Calculated properties

Calculations on the reaction Si3H8(g) → SiH(SiH3)2* + H* (dissociative adsorption) at two bonded surface atoms (bare Si and bare Si) on otherwise H-covered Si(110) (1.25 nm² cell) with transition-state theory on RPBE//r²SCAN+rVV10 (remark: r2SCAN+rVV10 missed its lab check on barriers) yield a common logarithm of the barrier-crossing frequency per free site, in s⁻¹, from the gas at 1 Torr and 400 °C of -4.2, a common logarithm of the barrier-crossing frequency per free site, in s⁻¹, from the gas at 1 Torr and 600 °C of -3.1, a common logarithm of the barrier-crossing frequency per free site, in s⁻¹, from the gas at 1 Torr and 800 °C of -2.4 and a common logarithm of the barrier-crossing frequency per free site, in s⁻¹, from the gas at 1 Torr and 1000 °C of -1.8.
Calculations on an In atom (bonded to 6 O; to 5 O without the defect; 3.94 Å from the defect) at an O vacancy (charge +2; the missing O was bonded to 2 In and 1 Zn; nearest metals In at 1.9 Å, Zn at 2.0 Å, In at 2.2 Å, In at 3.0 Å and In at 3.2 Å) in amorphous In-Zn-O with In:Zn = 5:1 with DFT-r2SCAN (remark: not checked against measurements; a learned potential made the glass; the structure isn't a minimum in HSE06; without the cell's charged background, about 0.2 eV higher per unit of positive charge; with the core hole its sign may differ) yield an initial-state In 1s binding energy relative to the average for indium in the defect-free film of -0.16 eV and an initial-state In 1s core-level binding energy shift relative to the same atom in the defect-free structure of -0.14 eV.
Calculations on the removal of one surface atom as TiF4(g) on a-TiO2(101) (a = anatase), initially bare, with 3.4 O per nm² each replaced by 2 F (1.16 nm² cell) with HSE06//r²SCAN+rVV10 (remark: not checked against measurements; an upper bound) yield a lowest removal energy found among the sites, with any ligands supplied by the surface of 2.75 eV.
Calculations on interstitial Co in α-Al2O3 (R-3c) (charge +3, atom: Co with 6 O at 1.88 Å and 2 Al at 2.26 Å, part of the defect) with DFT-r2SCAN yield a ground-state Bader charge of Co of 1.20 e.
Calculations on the gas-phase dissociative ionization e⁻ + AlMe2(AsH3) → AlMe2 + AsH3⁺ + 2 e⁻ with ωB97M-V//ωB97X-D3(BJ) (remark: not checked against measurements) yield a thermodynamic threshold (T = 0 K) of 9.94 eV.
With transition-state theory on ωB97M-V//r²SCAN+rVV10, we obtain for the reaction C3H7Cl2Si* + H2O → C3H8Cl2OSi + H* at a full inhibitor layer of trichloro(propyl)silane (bound by Si(nPr)Cl3 + H* → SiC3H7Cl2* + HCl; 2.6 per nm²) on a-Si3N4 with 4.3 NH2/nm² and 4.3 NH/nm² (1.16 nm² cell, gas at 10 Pa) (remark: r2SCAN+rVV10 missed its lab check on layers' densities and losses; its edge-sharing tetrahedra may be unusually reactive; one patch of a glass that a learned potential made; the slab has a lower form) an Arrhenius desorption energy E_des of the gaseous product, T = 250 °C of 0.79 eV and a log10 of the desorption rate constant of the gaseous product in s⁻¹ at 250 °C of 10.3.
With PBE0-D3(BJ)//ωB97X-D3(BJ), we obtain for ion-pair production in the gas phase (e + AlCl3(CO) → AlCl2(CO)⁺ + Cl⁻ + e) (remark: not checked against measurements) a thermodynamic threshold (T = 0 K) of 8.56 eV.
With HSE06 on r²SCAN geometries, we obtain for an In atom (neighbours O at 2.09, 2.13, 2.19, 2.29, 2.45 and 2.54 Å; nearest metal Zn at 2.98 Å; 5.24 Å from the defect) at an O vacancy (charge +1; the missing O was bonded to 1 In and 3 Zn; nearest metals In at 2.0 Å, Zn at 2.4 Å, Zn at 2.5 Å, Zn at 2.7 Å and Zn at 3.7 Å) in In-Ga-Zn oxide (amorphous, 5:1:6 metal atomic ratio) (remark: a learned potential made the glass; this form is never the stable one in HSE06) a local s spin magnetization inside the PAW sphere of 0.001 electrons, a p contribution to the atom's net spin in its projector augmented-wave (PAW) sphere of 0.001 electrons and a net spin of d character in the atom's projector augmented-wave sphere of 0.000 electrons.
Calculations on aluminum on the titanium site (AlTi) in antiferrodistortive strontium titanium oxide (charge +1, spin 1, about C1 symmetry, nucleus: Sr with 12 O at 2.66 to 2.86 Å, 2.84 Å from the atom with the most spin) with r²SCAN on HSE06 geometries (remark: some of the distortion may be the host's own; the isotropic part lacks core polarization) yield a ⁸⁷Sr Fermi contact constant a of 3.53 MHz and a b(⁸⁷Sr) (hyperfine convention A∥ = a + 2b) of -0.13 MHz.
With harmonic transition-state theory on r²SCAN+rVV10//rev-vdW-DF2, we obtain for the reaction SiOC(CH3)(CHC(CH3)(O))* → acac* + Si* on Ni/Si-terminated NiSi(111) (acac: acetylacetonate) (remark: the same calculation in rev-vdW-DF2 missed its lab check on barriers; the surface itself rearranges; the barrier may be too low, as DFT didn't follow the whole path) a log10 of the forward rate constant in s⁻¹ at 200 °C of 8.5, a log10 of the forward rate constant in s⁻¹ at 300 °C of 9.2, a log10 of the forward rate constant in s⁻¹ at 400 °C of 9.7 and a log10 of the site-normalized backward rate constant in s⁻¹ at unit coverages, 300 °C of 2.8.
Calculations on a Zr atom (in Cl2HOZr; bonded to O and 2 Cl, and to 2 O of the surface) of the adsorbed product of the step O-ZrCl3* + H2O → O-ZrCl2(OH)* + HCl (earlier: ZrCl4 binds at O-H and loses Cl as HCl) on α-cristobalite SiO2(101) with 4.9 single silanols per nm² (coverage 0.61 per nm²) with r²SCAN on r²SCAN+rVV10 geometries (remark: the product may have lower forms) yield a ground-state Bader charge of Zr of 2.54 e, a QTAIM charge of Zr in the presence of the core hole, including the hole's charge of 2.56 e and a screening electrons gained by the adsorbate with the core hole (Bader count, which overstates charge transfer) of 0.31.
Calculations on rutile TiO2 with 2 Al for Ti and 1 O vacancy in 16 formula units (lowest arrangement found, stress-free) with DFT-PBEsol (remark: not checked against measurements) yield an energy relative to 0.875 rutile TiO2 + 0.063 corundum Al2O3 of 81.1 meV per formula unit.
With r²SCAN on HSE06 geometries, we obtain for a vacancy of O next to a vacancy of Zr in HfZrO4 (Pc) (polar orthorhombic phase, Hf and Zr in alternate (001) planes, charge -1, spin 1/2, on the O site with 1 Hf and 2 Zr at a mean 2.11 Å, about C1 symmetry, nucleus: O with 2 Hf at 2.04 to 2.14 Å and 1 Zr at 2.07 Å, 2.73 Å from the atom with the most spin) (remark: this charge is never the stable one; in a test radical the isotropic part was over 25% off the all-electron value) an isotropic ¹⁷O hyperfine constant A_iso of -4.56 MHz and an axial component of the ¹⁷O hyperfine tensor, (A∥ − A_iso)/2 of -3.56 MHz.
Calculations on the gas-phase dissociative ionization e⁻ + c-C4H7F → C4H7 (SMILES [CH]1CCC1) + F⁺ + 2 e⁻ (parent molecule: fluorocyclobutane) with PBE0-D3(BJ)//ωB97X-D3(BJ) yield a thermodynamic threshold (T = 0 K) of 22.25 eV.
With a collision-limit estimate on CCSD(T)//PBE0-D3(BJ), we obtain for the gas-phase reaction InBr3(NMe3) → InBr3 + NMe3 (remark: not checked against measurements) a log10 k∞ (s⁻¹), upper bound, 200 °C of 2.3, a log10 k∞ (s⁻¹), upper bound, 300 °C of 5.2 and a log10 k∞ (s⁻¹), upper bound, 400 °C of 7.2.
With HSE06 (partly with r²SCAN force constants) + T-matrix, we obtain for zirconium on the indium site (ZrIn) in IGZO (No. 160) (ordered model, charge +1) (remark: not checked against measurements; the defect's scattering is probably a little low; a weak resonance can come from the cell's size; the change in the bonds probably reaches beyond the atoms calculated; the real, disordered material conducts heat much less well) a frequency of resonant phonon scattering of 1.7 THz.
With harmonic transition-state theory on r²SCAN+rVV10//rev-vdW-DF2, we obtain for dissociation of adsorbed SiClF into SiCl* and F* on Si-terminated t-WSi2(112) (tetragonal) (remark: the same calculation in rev-vdW-DF2 missed its lab check on barriers) a log10 of the forward rate constant in s⁻¹ at 200 °C of 3.6, a log10 of the forward rate constant in s⁻¹ at 300 °C of 5.2, a log10 of the forward rate constant in s⁻¹ at 400 °C of 6.4 and a log10 of the site-normalized backward rate constant in s⁻¹ at unit coverages, 300 °C of 3.0.
Calculations on an O atom (bonded to 3 Ga; 3.49 Å from the defect) at an O vacancy (charge +2; the missing O was bonded to 3 Ga; nearest metals Ga at 2.2 Å, Ga at 2.4 Å, Ga at 2.7 Å, Ga at 3.4 Å and Ga at 3.5 Å) in a-Ga2O3 with LAK on r²SCAN geometries (remark: such values missed their lab check; a learned potential made the glass) yield a nuclear quadrupole coupling constant C_Q of ¹⁷O of 5.04 MHz.
Calculations on the reaction SiCl2N(CH3)2* → SiClN(CH3)2* + Cl* on Si/Ti-terminated C54-TiSi2(131) (axes a < b < c) with optB88-vdW//rev-vdW-DF2 (remark: the same calculation in rev-vdW-DF2 missed its lab check; a reactant or product has no intact minimum) yield a forward activation barrier from the adsorbed reactant of 0.01 eV.
With DLPNO-CCSD(T)/CBS//B3LYP-D4 plus ωB97M-V/SMD solvation, we obtain for NH2OH + Si(OH)3(OSiH3) → Si(OH)3(ONH2) + SiH3(OH) (in water) (undissociated molecules at 1 mol/L in pure water, no explicit solvent) (remark: checked against only a few measurements) a reaction free energy at 25 °C of 19.9 kJ/mol.
With r²SCAN-D4/SMD//B3LYP-D4 with no outer waters, we obtain for the aqueous conversion of [Zn(C3H6NO2)(H2O)4]⁺ (octahedral, singlet, ligand bound by 1 amine N and 1 carboxyl O) to [Zn(C3H6NO2)(H2O)3]⁺ (trigonal bipyramidal, singlet, ligand bound by 1 amine N and 1 carboxyl O) (balanced by liquid water; ligand, in any protonation state: β-alaninate) (remark: not checked against measurements) a Gibbs energy change under standard-state conditions at 25 °C of 9.3 kJ/mol.
Calculations on an O atom (neighbours Zn at 1.98 Å (which has 4 O), Zn at 2.02 Å (5 O), In at 2.14 Å (6 O), In at 2.28 Å (5 O); 2.56 Å from the defect) at interstitial H (charge -1; as H on metal; nearest metals In at 1.8 Å, Zn at 1.9 Å, In at 2.7 Å, Zn at 2.8 Å and Zn at 3.6 Å) in amorphous In-Ga-Zn oxide (In:Ga:Zn = 5:1:3) with HSE06 on r²SCAN geometries (remark: such values missed their lab check; a learned potential made the glass; usually not the lowest form at this charge) yield a nuclear quadrupole coupling constant C_Q of ¹⁷O of 1.83 MHz and an asymmetry parameter η of the electric field gradient tensor of 0.19.
With LAK with a full core hole on r²SCAN geometries, we obtain for an O atom (of a hydroxyl; neighbours Zn at 1.96 Å (which has 4 O), Zn at 2.10 Å (5 O), Zn at 2.13 Å (4 O); H at 0.981 Å; 0.98 Å from the defect) at interstitial H (charge +1; as a hydroxyl; nearest metals Zn at 2.5 Å, Zn at 2.5 Å, Zn at 2.6 Å, Zn at 2.6 Å and Zn at 2.6 Å) in amorphous In-Zn-O with In:Zn = 1:3 (1 eV broadening, energy scale calibrated to ZnO's measured peak) (remark: not checked against measurements; a learned potential made the glass; includes a lasting rearrangement of the glass) an O K-edge absorption cross section at the 1st of 2 peaks of 1.21 Mb and a σ_peak (O K-edge, 2nd of 2 peaks) of 0.48 Mb.
With LAK on r²SCAN geometries, we obtain for a Ga atom (bonded to 4 O; 3.82 Å from the defect) at interstitial H (charge +1; as a hydroxyl; nearest metals Zn at 2.3 Å, In at 2.5 Å, Zn at 2.6 Å, In at 2.7 Å and Zn at 3.2 Å) in In-Ga-Zn oxide (amorphous, 1:1:2 metal atomic ratio) (remark: such values missed their lab check; a learned potential made the glass) a quadrupole interaction constant C_Q of the ⁷¹Ga nucleus of -17.9 MHz.